Computed values

compound & space group & method & result & experiment \\
\hline
trigonal barium manganese tantalate & P-3m1 & r2SCAN+U & modulus of rigidity 79.9 GPa; modulus of elasticity in tension 203 GPa; Poisson's ratio 0.27; ρ 7.66 g cm⁻³; bulk modulus (K) 147 GPa; elastic anisotropy (universal index) 0.09 & density 7.709 g/cm³ (hexagonal perovskite, ceramic, X-ray density) \\
tetragonal InNiTeO$_{6}$ & P4$_{2}$nm & r2SCAN+U & C11 206 GPa; C12 148 GPa; C13 109 GPa; C33 359 GPa; C44 16.1 GPa; C66 133 GPa & - \\
ScTeO₃F & Pnna & r²SCAN & band gap pressure coefficient -87.3 meV/GPa; computed bandgap volume deformation potential α$_{V}$ 4.78 eV; computed rate of change of the minimum vertical gap with the natural logarithm of volume 3.33 eV; bulk modulus (K) 54.8 GPa & - \\
monoclinic PaSc$_{2}$Cs$_{3}$Se$_{6}$ & C2/m & r2SCAN+rVV10 & largest local spin moment inside an integration sphere 1.07 Bohr magnetons & - \\